Computed values

Within r2SCAN, a vacant As site (VAs) in c-AsB (net charge +1 e) (remark: such values missed their lab check, which had only other elements; metastable, as the same atoms form a lower defect; the neighbour's shift is probably too high; one k-point can split like atoms by about 0.3 eV) is found to have an initial-state B 1s core-level binding energy shift relative to the pristine crystal, averaged over 3 atoms at 2.2 Å from the defect center (lower value of 2 inequivalent site types at that distance) of 0.81 eV.